Computed values

[DD-PBE0 on HSE06 geometries] 4H-SiC, Si_C–O_i center, 4H host, S = 1/2 center on the quasi-cubic carbon lattice site, net charge +1, near-C1 geometry (remark: this charge is never the stable one): net spin on all the C atoms = 0.28 electrons, net spin on all the O atoms = 0.08 electrons, net spin on all the Si atoms = 0.65 electrons